We ran ωB97M-V//ωB97X-D3(BJ) on gas-phase fragmentation of the BHBr⁻ anion to H⁻ and neutral BBr (remark: not checked against measurements) and found that its reaction energy for dissociation at 0 K is 2.87 eV.
We ran ωB97X-D3(BJ) on the transition state of the gas-phase silylation SiHCl3 + SiH4 → SiH3SiCl3 + H2 (singlet path) and found that its modulus of the imaginary frequency ω‡ is 1425 cm⁻¹, its Si–H bond length (additional bond between the reactants) is 1.56 Å, its Mayer bond order for the additional inter-reactant Si-H bond is 0.41 and its Hirshfeld group charge Q of the atoms originating from the first reactant is -0.11 e.
We ran DD-RSH-CAM on interstitial Fe in wurtzite CdS (P63mc) and found that its r_min(Fe–S), charge state q = +2 is 2.54 Å and its r_min(Fe–S), charge state q = +1 is 2.30 Å.
We ran TASK on an extra hydrogen atom in an interstitial position near the boundary between HfO2/SiO2 and the (001) face of Si0.75Ge0.25 strained to match silicon (Si0.75Ge0.25 side of interface 4 with SiO2 (lower Si0.75Ge0.25(001) face), distance 0.4 Å, bonded neighbors 2 Si for charge +1 and 1 Si for charge -1) (remark: one site in one model; one charge is only metastable; the same calculation in HSE06 missed its lab check) and found that its (0/-1) charge transition level above the VBM of Si0.75Ge0.25 is -0.07 eV.
We ran harmonic transition-state theory on r2SCAN+rVV10//rev-vdW-DF2 on transfer of the CH3N(CH3)CH2CHN(CH3)CH3 ligand from adsorbed Co(CH3N(CH3)CH2CHN(CH3)CH3) to the Co(0001) surface, giving Co* and CH3N(CH3)CH2CHN(CH3)CH3* (remark: the same calculation in rev-vdW-DF2 missed its lab check on barriers) and found that its lg(k_fwd/s⁻¹) at 200 °C is 3.2, its lg(k_fwd/s⁻¹) at 300 °C is 4.9, its lg(k_fwd/s⁻¹) at 400 °C is 6.1 and its base-10 logarithm of the per-site reverse rate constant in s⁻¹ at 300 °C and unit coverages is 5.4.
When a Ga atom (bonded to 4 O; 2.87 Å from the defect) at interstitial H (charge +1; as a hydroxyl; nearest metals Ga at 2.4 Å, Zn at 2.5 Å, Ga at 2.5 Å, Ga at 2.8 Å and In at 2.9 Å) in amorphous In-Ga-Zn oxide (In:Ga:Zn = 2:2:1) is calculated with LAK on r2SCAN geometries (remark: such values missed their lab check; a learned potential made the glass; includes a lasting rearrangement of the glass), the C_Q (e²qQ/h) of ⁷¹Ga is 11.0 MHz.
When interstitial H next to interstitial O in bixbyite In2O3 (Ia-3) (charge -1, C3 symmetry, local vibrational mode: the 2nd highest of 5, a bend or wag of H across its bond to O, 2-fold degenerate) is calculated with DFT (r2SCAN), the harmonic ¹⁶O → ¹⁸O isotope shift for the defect O atom is -1.3 cm⁻¹.
We ran DFT (r2SCAN) on an In atom (bonded to 5 O; to 6 O without the defect; 3.26 Å from the defect) at an O vacancy holding two H (charge 0; as two H on metals; the missing O was bonded to 3 In and 1 Zn; nearest metals In at 2.1 Å, Zn at 2.3 Å, In at 2.5 Å, In at 2.6 Å and Zn at 3.4 Å) in non-crystalline In–Ga–Zn oxide with [In]:[Ga]:[Zn] = 1:1:2 (remark: such values missed their lab check, which had only other elements; a learned potential made the glass; includes a lasting rearrangement of the glass) and found that its C_Q(¹¹⁵In) is -224 MHz and its asymmetry ηQ of the quadrupole coupling tensor is 0.57.
When an O atom (bonded to 1 In and 2 Ga at 1.85 to 2.16 Å) in amorphous ternary oxide containing indium and gallium in a mole ratio of 1 to 2 (melt-quench model no. 1, without defects) is calculated with HSE06 on r2SCAN geometries (remark: such values missed their lab check; a learned potential made the glass), the ¹⁷O C_Q is 6.19 MHz.
When tetrakis(dimethylamido)titanium adsorbed on clean (111) surface of copper (supercell area of 0.88 nm²) is calculated with optB88-vdW//r2SCAN+rVV10 (remark: not checked against measurements; crowded by its periodic images), the energy change on adsorption of the intact molecule (negative if bound) is -1.19 eV.
We ran r2SCAN+rVV10 on one Sb atom on free-standing monolayer h-BN with a single B vacancy whose 3 rim atoms are replaced by O (at the transition state for passing through) and found that its energy cost of deforming the sheet is 7.85 eV.
When the 24 In atoms in low-density non-crystalline InGaZnO4 (mass density 5.53 g/cm³) (melt-quench model no. 5, without defects) is calculated with r2SCAN with semicore states (remark: such values missed their lab check, which had only other elements; a learned potential made the glass), the absolute indium-115 quadrupolar coupling C_Q averaged over all indium atoms is 218 MHz, the mean absolute ¹¹⁵In quadrupolar coupling constant C_Q over the 12 sites coordinated by 5 O atoms is 242 MHz and the mean absolute ¹¹⁵In quadrupolar coupling constant C_Q over the 11 sites coordinated by 6 O atoms is 186 MHz.
When an O atom (bonded to 2 In and 1 Ga; 3.49 Å from the defect) at interstitial H (charge +1; as a hydroxyl; nearest metals In at 2.7 Å, In at 2.7 Å, In at 2.8 Å, In at 2.8 Å and In at 2.9 Å) in non-crystalline In–Ga–Zn oxide with [In]:[Ga]:[Zn] = 10:1:1 is calculated with DFT (r2SCAN) (remark: not checked against measurements; a learned potential made the glass; without the cell's charged background, about 0.2 eV higher per unit of positive charge; with the core hole its sign may differ), the O 1s binding energy shift in the initial-state approximation, relative to the O mean in the pristine film is 0.24 eV and the initial-state O 1s core-level shift (CLS) from the same atom's binding energy in the pristine structure is 0.13 eV.
We ran HSE06 on r2SCAN+rVV10 geometries on a free-standing (112) slab of tetragonal (P42/nmc) HfO2 with 8 cation layers (HF adsorbed on both surfaces at 1 per 36 Å² each, indexed to lattice parameters 3.6, 3.6 and 5.2 Å) (remark: not checked against measurements; it may have no barrier to the lower form; sensitive to the arrangement of H; only metastable; the k-mesh can miss a band edge) and found that its electron affinity E_vac − EC (bulk EC, avg. of both faces) is 3.30 eV.
When orthorhombic tungsten hexafluoride is calculated with RPBE//rev-vdW-DF2 (remark: not checked against measurements; has imaginary modes), the ΔGf(200 °C) from W(s) and F2(g, 1 bar), harmonic approximation is -2.318 eV per atom, the ΔGf(300 °C) from W(s) and F2(g, 1 bar), harmonic approximation is -2.256 eV per atom and the ΔGf(400 °C) from W(s) and F2(g, 1 bar), harmonic approximation is -2.196 eV per atom.
We ran r2SCAN+rVV10 on rev-vdW-DF2 geometries on single Ag atom on freestanding monolayer 1H-TaS2 with a V_Ta defect (remark: not checked against measurements; a trap on the path costs more to leave; leaving the opening costs more; noisy, as this method makes the sheet falsely magnetic) and found that its through-sheet diffusion barrier from where the atom lands is 0.06 eV.
We ran ωB97X-D3(BJ) on the gas-phase reaction HfI4 + SiF(OH)(OSiH3)2 → Hf(OSiF(OSiH3)2)I3 + HI (second reactant: a molecular model of a silanol beside a fluoride; surface modeled: silica) and found that its Hf-O distance (new bond, first product) is 1.90 Å, its Mayer bond order between the newly bonded Hf and O atoms in the first product is 1.10, its Hirshfeld stockholder charge on the first product's hafnium atom is 0.54 e, its length of the newly formed H–I bond in the second product is 1.61 Å and its Mayer bond index for the H-I bond formed in the second product is 0.99.
We ran harmonic transition-state theory on r2SCAN+rVV10//rev-vdW-DF2 on *SiHI2 → *SiI2 + *H on C54-TiSi2(111) (Si-terminated) (remark: the same calculation in rev-vdW-DF2 missed its lab check on barriers) and found that its lg(k_fwd/s⁻¹) at 200 °C is 9.8, its lg(k_fwd/s⁻¹) at 300 °C is 10.3, its lg(k_fwd/s⁻¹) at 400 °C is 10.7 and its base-10 logarithm of the per-site reverse rate constant in s⁻¹ at 300 °C and unit coverages is 9.3.
When 50% Zr-substituted polar orthorhombic HfO2 (Pca21) with layer-by-layer dopant filling of adjacent cation planes normal to a (unstrained Hf16Zr16O64 supercell) is calculated with r2SCAN+rVV10, the volume per cation is 33.49 Å³ and the avg. polar displacement of anions vs. ideal fluorite lattice sites is 0.289 Å.
We ran RPBE on r2SCAN geometries on Co migration by the interstitial mechanism in Ta (P42/mnm) (remark: not checked against measurements; activation energies built on it missed their lab check) and found that its migration barrier in all three dimensions is 1.07 eV.
We ran HISS + one-dimensional multiphonon theory with HSE06 coupling on an Au interstitial in 4H-silicon carbide (net spin moment: 1 μB for charge +2, 0 μB for charge +1, metastable defect configuration for charge +1) (remark: depends on where the coupling is taken; such values missed their lab check badly, and real capture can be far faster) and found that its direct nonradiative multiphonon hole capture cross section at T = 300 K, initial charge state +1 is 2.5e-18 cm².
We ran rev-vdW-DF2//r2SCAN+rVV10 on the reaction SiH4(g) → SiH3* + H* (dissociative adsorption; SiH3 goes to the Si rest atom and H to the Si adatom) at an adatom and the nearest rest atom (bare Si and bare Si) on clean Si(111)-(2×2) adatom reconstruction (surface supercell of 1.54 nm²) (remark: r2SCAN+rVV10 missed its lab check on barriers) and found that its Ea from the adsorbed state is 0.76 eV, its ETS relative to separated reactants is 0.49 eV, its reverse barrier is 2.19 eV and its overall activation energy, largest rise from any state to a later one is 0.76 eV.
When an isolated slab with 10 metal-atom layers built from bulk P21/c Hf0.5Zr0.5O2 in the (110) orientation (plane-by-plane Hf/Zr ordering, uncovered surfaces) is calculated with r2SCAN+rVV10 (remark: not checked against measurements), the cation Bader charge averaged over cation layer 7 (layer 1 at the face with the higher vacuum level) is 2.66 e, the cation Bader charge averaged over cation layer 8 (layer 1 at the face with the higher vacuum level) is 2.66 e, the cation Bader charge averaged over cation layer 9 (layer 1 at the face with the higher vacuum level) is 2.64 e and the cation Bader charge averaged over cation layer 10 (layer 1 at the face with the higher vacuum level) is 2.58 e.
When one Ne atom on free-standing monolayer h-BN with a triangular nine-atom hole (six B and three N) whose 9 rim atoms each carry one H is calculated with rev-vdW-DF2 on r2SCAN+rVV10 geometries (remark: r2SCAN+rVV10 missed its lab check on the few such cases measured; partly strain, at r2SCAN+rVV10's lattice constant; only a gas that has settled in a well meets a barrier), the permeation TS energy (gas-phase reference) is -0.008 eV.
We ran rev-vdW-DF2//r2SCAN+rVV10 on the etch step (*O)2SiF(OH) + HCl(g) → (*O)SiClF(OH) + *OH (HCl breaking the Si-O back bond) on hydroxylated α-quartz SiO2(0001) with 9.7 geminal silanols per nm² (cell area 1.44 nm²) (remark: r2SCAN+rVV10 missed its lab check on barriers; a higher saddle may lie on the way; the saddle covers only part of the step) and found that its Ea from the adsorbed state is 1.70 eV, its transition state energy with respect to the separated reactants is 1.43 eV, its reverse barrier is 0.62 eV and its overall energy barrier (largest energy rise from any state to any later state) is 1.70 eV.
We ran DFT (LDA) on rock-salt MgO with 4 Be for Mg in 16 formula units (one quasi-random cell, (001) film at 0% biaxial strain, space group P1, pseudocubic axes a ≤ b, single domain at 0 K and fixed strain) (remark: not checked against measurements; r2SCAN+rVV10 missed a lab check of how strain shifts anatase's soft mode; r2SCAN+rVV10 misses the rise in permittivity seen in real (Be,Mg)O films) and found that its induced OOP polarization at 1 MV/cm (dielectrically softer sense) is 0.80 μC cm⁻² and its out-of-plane energy storage density at 1 MV/cm (softer polarity) is 0.40 J/cm³.
When Zr incorporated on the Ga sublattice in α-gallium nitride (lowest-energy configuration for each charge state) is calculated with DD-r2SCAN (remark: not checked against measurements), the relaxation volume at charge +1, Fermi level at the top of the valence band is 7.9 Å³, the relaxation volume ΔV_rel of the +1 charge state, Fermi energy at the conduction band edge is 13.9 Å³, the formation energy shift per percent of tensile biaxial (001) strain, q = +1, at EF = EV is -224 meV/% and the dE^f/dε under [100] uniaxial tension, charge state +1, EF = EV is -75 meV/%.
We ran ωB97M-V//ωB97X-D3(BJ) on BBr3 + AlH(CH3)2 → BHBr2 + Al(CH3)2Br (gas-phase ligand exchange) (remark: not checked against measurements) and found that its heat of reaction ΔH at 298 K is -109.6 kJ mol⁻¹, its ΔrG(100 °C, 1 bar) is -113.1 kJ mol⁻¹, its ΔrG(200 °C, 1 bar) is -113.9 kJ mol⁻¹, its ΔrG(300 °C, 1 bar) is -114.6 kJ mol⁻¹ and its ΔrG(400 °C, 1 bar) is -115.3 kJ mol⁻¹.
When the saddle point for the gas-phase MoOF4 + HI → MoOF3I + HF protonolysis reaction (S = 0 pathway) is calculated with ωB97X-D3(BJ), the forming H–F bond length is 1.19 Å and the Mayer bond order of the developing hydrogen–fluorine bond is 0.39.
When an In atom (bonded to 5 O; 3.57 Å from the defect) at an O vacancy (charge 0; the missing O was bonded to 2 In and 1 Ga; nearest metals Ga at 1.4 Å, In at 1.8 Å, In at 2.3 Å, Zn at 2.7 Å and Zn at 3.4 Å) in non-crystalline In–Ga–Zn oxide with [In]:[Ga]:[Zn] = 4:2:3 is calculated with DFT (r2SCAN) (remark: not checked against measurements; a learned potential made the glass; with the core hole its sign may differ), the In 1s binding energy shift in the initial-state approximation, relative to the In mean in the pristine film is 0.04 eV and the initial-state In 1s core-level shift (CLS) from the same atom's binding energy in the pristine structure is -0.08 eV.
We ran r2SCAN+rVV10 on the reaction MoCl5 → MoCl4* + Cl* at a full inhibitor layer of 1-hexyne (bound by BuCCH → C6H9* + ½ H2; 5.6 per nm²) on clean TiN(100) (supercell area of 1.78 nm²) (remark: not checked against measurements; the inhibitors move aside, over an unknown barrier) and found that its E(adsorbed products) − E(separated reactants) is -3.24 eV.
When the reaction HfCl4 → HfCl3* + Cl* at a full inhibitor layer of (dimethylamino)trimethylsilane (bound by SiMe3(NMe2) → SiC4H12N* + CH3*; 0.9 per nm²) on bare amorphous Al2O3 (1.11 nm² cell) is calculated with r2SCAN+rVV10 (remark: not checked against measurements; in the adsorbed product the ligand only bridges to the surface; one patch of a glass that a learned potential made), the E(adsorbed products) − E(separated reactants) is -1.71 eV.